Calculated properties

Ta$_{2}$RhAuCo$_{2}$Cd$_{2}$ (space group P$\bar{4}$m2), biaxially strained by +1% in the (110) plane by BEEF-vdW -> near-Fermi-level density of states (DOS, window half-width ≈ 0.4 eV) 0.602 states/eV per atom, DOS spin polarization near E$_{F}$ 1.32 %, largest atomic spin magnetic moment 1.123 Bohr magnetons
MnFe3N4 (space group Fmm2) by M11-L -> near-Fermi-level density of states (DOS, window half-width ≈ 0.4 eV) 0.493 states/eV per atom
MnV$_{5}$B$_{8}$ (space group C2) by DFT-PBEsol -> near-Fermi-level density of states (DOS, window half-width ≈ 0.4 eV) 0.473 states/eV per atom, DOS spin polarization near E$_{F}$ 8.26 %, largest atomic spin magnetic moment 0.968 Bohr magnetons
Ti3Ni4Ge4 (space group Immm) by rVV10 -> near-Fermi-level density of states (DOS, window half-width ≈ 0.4 eV) 0.619 states/eV per atom